With RPBE//rev-vdW-DF2, we obtain for the reaction Ru(EtCp)(dmpd)* → Ru(EtCp)* + dmpd* on Ru(0001) precovered with 0.6 dmpd per nm² (1.59 nm² cell, dmpd: 2,4-dimethylpentadienyl) (remark: the path may rise further; any barrier to entering the layer is left out; only an estimate, as no saddle converged; further bonds break past the saddle) an energy of the transition state relative to the gas-phase reactant of 2.27 eV.
Calculations on the reaction Mo(PhEt)2* → Mo(cyclo[C(CHCH3)CHCHCHCHCH])(PhEt)* + H* on Mo(110) precovered with 9.1 O per nm² (1.75 nm² cell, PhEt: ethylbenzene) with r2SCAN+rVV10//rev-vdW-DF2 (remark: the same calculation in rev-vdW-DF2 missed its lab check on clean surfaces' barriers; any barrier to entering the layer is left out) yield an energy of the transition state relative to the gas-phase reactant of -1.29 eV.
With RPBE//rev-vdW-DF2, we obtain for the reaction Rh(acac)(cod)* → Rh(cyclo[CH2CH2CHCHCH2CHCHCH])(acac)* + H* on Rh(111) precovered with 0.6 acac per nm² (1.57 nm² cell, acac: acetylacetonate, cod: 1,5-cyclooctadiene) an energy of the transition state relative to the gas-phase reactant of 1.63 eV and an energy of the transition state less that on the clean surface, both relative to the gas of 0.07 eV.